Computed values

CrB-type YSi in Cmcm, no. 63 by LDA → density of states within about 0.2 eV of the Fermi energy 0.528 states/eV per atom, Fermi velocity averaged over the Fermi surface 4.321 10⁵ m/s
SnGe in P3m1, no. 156, at 4.5 gigapascals by HSE12s → density of states within about 0.2 eV of the Fermi energy 0.069 states/eV per atom
Rh5Al3 in Cmmm by v2-sregTM → density of states within about 0.2 eV of the Fermi energy 0.552 states/eV per atom
Sc3Pd2Mg in P4/mmm, no. 123, using the Sc3Pd2Zn cell parameters by vdW-DF3-opt1 (remark: doubtful: the average over energy may be far from the value at the Fermi level itself, and can even change the other way) → density of states within about 0.2 eV of the Fermi energy 0.707 states/eV per atom